compound	space group	case	functional	remark	lowest optical-branch frequency at the BZ center (negative for an imaginary mode) [cm-1]
HfMgTi₂As₂ (hafnium magnesium titanium arsenide)	I4mm, No. 107	-	DFT (PBEsol)	-	90.98
C16H8Br2As2O2	P21/c	-	r2SCAN+D3(BJ)	doubtful: the cells may differ in a second way, such as a distortion that only some of them made, so their differences needn't come from the stated change	-35.41
Hg₅MgS₂Te₄	P3m1, No. 156	-	DFT (PBEsol)	-	14.03
BaInP (barium indium phosphide)	P6₃/mmc, No. 194	-	PET-OMat-S (machine-learned potential)	-	-92.25
Sr2RhAl	R3m	-	DFT (PBEsol)	-	70.54
Lu₅Se₄S	I4/mmm, No. 139	-	PET-OMAD-S (machine-learned potential)	-	23.89
BiAg₂SbO₄	C2, No. 5	-	DFT (PBEsol)	-	27.11
Sr₂PtH₄ (strontium platinum hydride)	I4/mmm, No. 139	-	SevenNet-l3i5+D3(BJ) (machine-learned potential)	-	79.24
intermetallic PdAgZnGa	F4̄3m, No. 216	-	DFT (PBEsol)	-	111.2
intermetallic Ta₅Cr₃	P4/mmm, No. 123	-	PET-OMat-S (machine-learned potential)	-	38.68
intermetallic Ni₈CuAg	P4/m, No. 83	-	MACE-MPA-0 (machine-learned potential)	-	120.4
In4GaP4Bi	R3m	-	PET-MAD-S 1.6 (machine-learned potential)	-	26.12
RbKLiP	P63mc	-	PET-OMat-S (machine-learned potential)	doubtful: it relaxed to a cell whose proportions differ from the given one's by over 8%	27.84
Ta₂Ca₃O₃S₄	P6₃, No. 173	-	SevenNet-0 (machine-learned potential)	-	54.13
Mn6Te5S	R32	-	SevenNet-0 (machine-learned potential)	not the ground state	46.34
NiSi2	Fm-3m	-0.75% biaxial strain in the (001) plane	GFN1-xTB (tight binding)	-	168.0